We ran r²SCAN on Ga2Fe9Ge3Te8 [P3m1, #156] and found that its ΔE_f is -0.1 eV atom⁻¹. When Bi5PbBa4 [Pmmm, #47] is calculated with r2SCAN+rVV10, the ΔE_f is -0.9 eV atom⁻¹. We ran r²SCAN on Mn2Li4As3 [Imm2, #44] and found that its ΔE_f is -0.7 eV atom⁻¹. When NaVO3 [Cc] is calculated with r²SCAN, the ΔE_f is -2.5 eV atom⁻¹. Experimentally, NaVO3 (C2/c) has a formation enthalpy of -1145.8 kJ/mol (298 K). We ran r²SCAN on Cu3Ti [P4/nmm, #129] and found that its ΔE_f is 0.0 eV atom⁻¹. We ran GGA-PBEsol on Al8Ti3N12 [P31m] and found that its ΔE_f is -1.4 eV atom⁻¹. When Li2ZnCl4 [Fd-3m] is calculated with r²SCAN, the ΔE_f is -1.8 eV atom⁻¹. We ran r²SCAN on Al3Ca3SrSi5 [P3m1, #156] and found that its ΔE_f is -0.4 eV atom⁻¹. When AlCu4Si [Amm2, #38] is calculated with r²SCAN, the ΔE_f is -0.1 eV atom⁻¹. When epsilon-niobium nitride [P6_3/mmc, #194] is calculated with r²SCAN, the ΔE_f is -1.2 eV atom⁻¹. Measurements on NbN (hexagonal) find a formation enthalpy of -56.8 kcal/mol. We ran r²SCAN on PtRuTc6 [P-6m2, #187] and found that its ΔE_f is -0.2 eV atom⁻¹. When Hf4CN3 [R-3m, #166] is calculated with GGA-PBEsol, the ΔE_f is -1.7 eV atom⁻¹. We ran r2SCAN+rVV10 on Ti2ZrO6 [P1, #1] and found that its ΔE_f is -3.5 eV atom⁻¹. We ran r2SCAN+rVV10 on La2YAlTe6 [Cmc21] and found that its ΔE_f is -1.5 eV atom⁻¹. We ran r2SCAN+rVV10 on NaGe3O [R-3m, #166] and found that its ΔE_f is -0.8 eV atom⁻¹. When Cd4Te3S [R3m] is calculated with r²SCAN, the ΔE_f is -0.6 eV atom⁻¹.